LAK gives an O vacancy in a stack of monoclinic HfO2(001) between Ti3AlC(001) electrodes (9.3 Å from the electrode's outer plane at interface 2, in the monoclinic HfO2, at a site bonded to 4 Hf, 7.5×10¹³ per cm²) (remark: one site in one model; not checked against measurements) a formation energy at the electrode's Fermi level (against O2 molecules) of 6.72 eV, a scavenging energy to move this site's O into the electrode (negative if favourable) (between the electrode's inner atoms) of 2.88 eV, a scavenging energy to move this site's O into the electrode (negative if favourable) (in a vacancy of C that the electrode already has) of 1.56 eV and an energy to move this site's O to the nearer interface (negative if favourable) of 1.49 eV.